First-principles data

ordered In0.2Ga0.8P(11-20) surface (R3m), 7.8 Å slab by GGA-PBEsol → electron affinity 4.17 eV
4H-silicon carbide(10-10) surface (P63mc), 5.3 Å thick hydrogen-passivated film by PBE+D3 → electron affinity 1.94 eV
beta-magnesium chloride, free-standing 2D crystal, 4-layer slab by PBE0@PBE → electron affinity 1.59 eV
alpha-cesium chloride(1 1 0) surface (Pm-3m), 5.6 Å slab by r²SCAN → electron affinity 0.59 eV